First-principles data

[HSE03] InSbSe (Cm, No. 8): computed E_gap = 1.4 eV
[vdW-DF3-opt1] Zn3AuSr (I4mm, No. 107): electronic density of states near the Fermi level (within about 0.2 eV) = 0.513 states/eV per atom
[WC] L12 Rh3Ti, copper atom occupying a rhodium lattice site (Cu_{Rh}), dopant: Cu, 16.7%: electronic density of states near the Fermi level (within about 0.4 eV) = 0.848 states/eV per atom
[DFT (LDA)] pyroxene ZnCaGe2O6(0 0 1), 10.5-Å-thick slab: VBM depth below vacuum = 6.5 eV
[DFT (r2SCAN)] Cu2LaP2(1 0 0) (P4/nmm, No. 129), 4.2-Å-thick slab: mean nearest-neighbour distance = 2.426 Å, geometric slab thickness excluding atomic radii = 2.706 Å, minimum interatomic distance = 2.258 Å
[DFT-PBEsol] TiCo2Si, (110) film, about 8 Å thick (remark: doubtful): net spin moment = 0.0 μ_B/atom
[DFT-PBEsol] La3Te2S (P-3m1, No. 164): bulk modulus B_0 = 69 GPa
[OFR2] AlB2 (P6/mmm, No. 191): electronic density of states near the Fermi level (within about 0.4 eV) = 0.128 states/eV per atom
[hybrid DFT (HSE06)] BeZnS2 (Cm), (010) surface, 9.0 Å film: VBM depth below vacuum = 6.9 eV
[DFT (LDA)] GeS2 (Pc), Pb substituting for Ge (site 1 of 6), 1 in 12: computed width of the largest electronic gap close to E_F = 1.218 eV, computed energy separation between the highest filled and lowest empty states = 1.218 eV [measured: undoped GeS2 (phase not stated): band gap 3.4 eV]
[hybrid DFT (HSE06)] tetragonal AlAgTe₂ (I-42d, no. 122), beryllium-on-silver substitution, 1 in 10: computed energy separation between the highest filled and lowest empty states = 0.000 eV
[DFT-PBEsol] PbAgCe(10-10) (P63mc, No. 186), 8.4-Å-thick slab: γ_surf = 1.2 J m-2
[DFT (r2SCAN)] CsLiCu2Br4 (I222), neutral Cu vacancy, 32-atom cell (remark: doubtful: the moment doesn't fit the electron count, so bands are partly filled on this k-mesh): net spin magnetic moment per cell = 0.619 Bohr magnetons, highest spin moment of any atom = 0.419 Bohr magnetons
[rVV10] U2CoPtSn (Pmc21): net spin moment = 0.7 μ_B/atom
[DFT (r2SCAN)] RuCo4Ni3 (Pmm2) (remark: doubtful): minimum optical phonon frequency ω_min at the Γ point (imaginary modes negative) = 61.76 1/cm
[hybrid DFT (HSE06)] Ni5Ru2Ge2Si2 (P3m1, No. 156), cobalt atom occupying a nickel lattice site (Co_{Ni}) (next to 1 Ge, 3 Ni, 6 Ru and 4 Si), substitution level 1/15: electronic density of states near the Fermi level (within about 0.4 eV) = 0.291 states/eV per atom